1. *Ir(CH2CHCH2)(CO)3 + *O → *Ir(CO)3 + *CH2CH(CH2)O on Ir(100): harmonic transition-state theory on rev-vdW-DF2 (remark: this method missed its lab check on barriers; no saddle was found on the path) log10 of the forward rate constant in site⁻¹ s⁻¹ at 200 °C and unit coverages -11.9, log10 of the forward rate constant in site⁻¹ s⁻¹ at 300 °C and unit coverages -7.2, log10 of the forward rate constant in site⁻¹ s⁻¹ at 400 °C and unit coverages -3.9, log₁₀(k_−1/s⁻¹), reverse step, per site with θ = 1 for each reacting adsorbate, T = 300 °C -8.8
2. HfO2/SiO2 on Si0.75Ge0.25(001) strained to Si, Si atom (bonded to 1 H at 1.48 Å, 2 Si at 2.34 to 2.36 Å and 1 Ge at 2.39 Å; bonded to the added H; 1.5 Å into the Si0.75Ge0.25 from the Si0.75Ge0.25/SiO2 interface at the channel's upper face) at a Si vacancy with added 3 H (charge 0; spin moment 1 μB; 2.9 Å into the Si0.75Ge0.25 from the Si0.75Ge0.25/SiO2 interface at the channel's upper face) in a stack: r2SCAN ΔSCF on HSE06 geometries (remark: atoms' shifts narrowly missed their lab check; one small model of the interface; the alloy is an ordered stand-in; the mean of any spin-split line; the frozen core made Si's shifts 12% too large in test molecules) ΔBE(Si 2p) vs. the interior average of defect-free Si0.75Ge0.25 -0.13 eV
3. Cl/Si0.5Ge0.5(100)-(2×1) at a coverage of one Cl on each dimer atom, etch step (*Ge)2(*GeCl)SiCl + Cl2(g) → (*Ge)2SiCl2 + *GeCl2 (Cl2 breaking the Si-Ge dimer bond), at the Si that starts bonded to Cl at 2.04, Ge at 2.38, Ge at 2.39 and Ge at 2.46 Å, whose 2.46 Å bond breaks, 1.22 nm² cell: RPBE//r2SCAN+rVV10 (remark: not checked against measurements; one random arrangement of the alloy) ΔE_ads prior to reaction (< 0 when bound) 0.11 eV, reaction energy ΔEr (product relative to isolated reactants) -0.08 eV
4. alpha-Al2O3, Si_Al defect, net spin 1 μB at charge 0 and 0 μB at charge -1, in a metastable form at charge -1: HSE06 (remark: one charge is never the lowest (negative U); such barriers missed their lab check, and real ones can be far lower) electron capture barrier Eb (classical, CCD, initial charge state q = 0) 0.03 eV, Marcus barrier for electron capture in charge state 0 0.03 eV
5. inward diffusion of C at the Si-terminated ZrSi2(021) surface, axes c < a < b, 1.6 C atoms/nm², from its most stable site on the surface to that up to 2.58 Å deep: RPBE on rescaled rev-vdW-DF2 geometries (remark: not checked against measurements) overall activation barrier Ea (not ZPE-corrected) 1.65 eV
6. W (Im-3m), adsorbed atomic N on the (110) surface, unreconstructed, with the step along [1-11], on the vicinal (5 4 -1) surface with terraces 11.6 Å wide, one N per 8.2 Å of step, with N at the step, bonded to 2 W of the step's edge and 1 W of the terrace: PBEsol (remark: not checked against measurements) energy relative to the most stable terrace site 0.08 eV
7. non-crystalline InGaZnO4 formed by cooling at 3 kelvin per picosecond, O atom (bonded to 2 In, 1 Ga and 1 Zn; 2.99 Å from the defect) at an O vacancy (charge +2; the missing O was bonded to 2 In and 1 Ga; nearest metals In at 2.0 Å, Ga at 2.1 Å, Ga at 2.5 Å, In at 2.7 Å and Ga at 3.3 Å): HSE06 on r2SCAN geometries (remark: such values missed their lab check; a learned potential made the glass) ¹⁷O quadrupolar coupling constant C_Q -2.29 MHz
8. glassy Ga2O3, Ga atom (neighbours O at 1.86, 1.87, 1.88 and 1.98 Å; H at 1.97 Å; nearest metal Ga at 2.91 Å; 1.97 Å from the defect) at an O vacancy holding one H (charge 0; as H on metal; the missing O was bonded to 3 Ga; nearest metals Ga at 1.5 Å, Ga at 1.7 Å, Ga at 2.7 Å, Ga at 2.8 Å and Ga at 3.4 Å): LAK on r2SCAN geometries (remark: a learned potential made the glass; this form is never the stable one in HSE06) atomic s spin population ρs in the PAW sphere 0.010 electrons, on-site p spin magnetisation within the PAW radius 0.011 electrons, nd↑ − nd↓ in the atom's PAW sphere 0.006 electrons
9. amorphous gallium zinc oxide with an atomic Ga:Zn ratio of 1:2, Zn atom (bonded to 4 O at 1.92 to 2.06 Å), defect-free, quenched sample 6: HSE06 on r2SCAN geometries (remark: such values missed their lab check; a learned potential made the glass) C_Q (e²qQ/h) of ⁶⁷Zn 19.0 MHz
10. TiSi2O6 with an amorphous structure, one triplet O2 molecule, at one cell's bottleneck, in a ring of 2 Ti, 4 Si and 6 O atoms, centred 1.97 Å from the nearest atom of the undisturbed glass, closest contact O to O 2.52 Å: PBE0-D3(BJ) on r2SCAN+rVV10 geometries (remark: not checked against measurements; a learned potential made the glass; the search can miss sites where the gas takes an electron or reacts) gas permeation barrier, taken as the maximum insertion energy along the easiest path through the glass with respect to the free gas 0.91 eV, diffusion barrier (highest point on the lowest-barrier path through the glass, relative to the lowest-energy site) 1.14 eV
11. rutile TiO2 (No. 136), Ru_Ti defect, net spin 3 μB at charge +1 and 2 μB at charge 0, in a metastable form at charge +1: HSE06 (remark: depends on the cell's size; the host also self-traps holes; such barriers missed their lab check, and real ones can be far lower) height of the crossing point above the initial-state minimum in the configuration coordinate diagram, hole capture at q = 0 0.17 eV, Eb (Marcus), hole capture, q = 0 0.16 eV
12. Bi3SbTe6 (No. 166), Ta_i defect, an ordered alloy: DD-RSH-CAM (remark: a charge may not be stable; a lower state may be missing; spin-orbit coupling matters here, and is left out; less sure for a partly filled d or f shell; this method missed its lab check) E(3+/2+) - E_VBM 0.28 eV, E_CBM - E(3+/2+) 0.28 eV, E(2+/+) - E_VBM 0.28 eV, E_CBM - E(2+/+) 0.28 eV